| Formula | Symmetry | measured | Method | Result |
|---|---|---|---|---|
| orthorhombic Ba1 F4 Fe1 | Cmc2_1, no. 36 | density 4.74 g/cm³ | DFT (r2SCAN) | density 4.93 g/cm³; cohesive energy 4.99 eV/atom |
| hexagonal Ni1 Y1 | P6_3/mmc, no. 194 | - | DFT-PBE | net magnetic moment 0.0 μB per atom |
| Na2Sn3 | P4132 | - | DFT (r2SCAN) | density 4.55 g/cm³; cohesive energy 2.48 eV/atom; states at Fermi level 0.33 per eV per atom |
| orthorhombic Cu1 Fe4 S4 | Pmm2, no. 25 | - | r2SCAN+rVV10 | volume 17 Å³ per atom |
| cubic Ba2 Ni1 O6 Ta1 | Fm-3m, no. 225 | - | DFT (r2SCAN) | formation energy -2.7 eV per atom |
| cubic Be1 Cl2 | Ia-3d, no. 230 | Be1 Cl2 (phase not stated): density 1.9 g/cm³ (298 K), cohesive energy 3.66 eV per atom (heats of formation) | DFT (r2SCAN) | density 1.71 g/cm³; energy above competing phases 106 meV/atom; cohesive energy 3.68 eV/atom |
| tetragonal Bi1 I1 O2 Zn1 | P4mm, no. 99 | - | r2SCAN+D4 | formation energy -1.2 eV per atom |
| Sc3SbTe3 | Amm2 | - | hybrid DFT (HSE06) | calculated band gap 0.0 eV |
| monoclinic F6 O2 Ru1 V1 | P2_1, no. 4 | - | r2SCAN+U | volume 13 Å³ per atom |
| monoclinic B2 Eu1 F4 O2 | C2, no. 5 | - | DFT (r2SCAN) | volume 11 Å³ per atom |
| FeCrO2(OH)2 | Pm | - | r2SCAN+rVV10 | bulk modulus 161 GPa |
| monoclinic As4 Cs4 Ni1 Pt1 | C2/m, no. 12 | - | DFT (r2SCAN) | formation energy -0.6 eV per atom |